First-principles data

| Formula | Symmetry | System | Functional | Result | observed |
|---|---|---|---|---|---|
| moschelite (HgI) | I4/mmm | - | r2SCAN+D3(BJ) | cell parameter a 4.939 Å; unit cell dimension c 11.77 Å; theoretical density 7.576 g cm⁻³; average distance from each atom to its closest neighbor 2.697 Å; minimum pair distance r_min around Hg sites 2.626 Å | a = 4.92, c = 11.6 Å (moschelite), density 7.7 g/cm³ (tetragonal) |
| Zn3Si2GeN6 | P31m | +1.6% uniaxial strain along [11-20] | DFT (PBE) | cell parameter a 5.403 Å; unit cell dimension c 5.284 Å; theoretical density 5.031 g cm⁻³; average distance from each atom to its closest neighbor 1.814 Å; d_min(Ge–first shell) 1.786 Å; largest Ge–ligand distance in the first coordination shell 1.786 Å | - |